Simulation summary

Task: estimate the r²SCAN+U result for Cr2FeO6 [P42/mnm].
Answer: net moment 0.22 μB/atom

Task: estimate the r2SCAN meta-GGA result for MgDy2S4 [Cmc21] (remark: 4f moments left out).
Answer: net moment 0.00 μB/atom

Q: What does r²SCAN+rVV10 give for HfSnMoTe6 [Pm]?
A: The net moment is 0.00 μB/atom.

Task: estimate the r2SCAN meta-GGA result for Fe2AgNaS4 [P21].
Answer: net moment 1.25 μB/atom

Task: estimate the r²SCAN+rVV10 result for Bi2Ge2S5 [Pc].
Answer: net moment 0.00 μB/atom

Q: What does r²SCAN+rVV10 give for CrSeBr [P-3m1] (remark: the magnetic order is undecided)?
A: The net moment is 1.00 μB/atom.

Task: estimate the r2SCAN meta-GGA result for AlPO4 [Fd-3m].
Answer: net moment 0.00 μB/atom

Q: What does r²SCAN+rVV10 give for CoNiMgCuSe4 [I-4]?
A: The net moment is 0.00 μB/atom.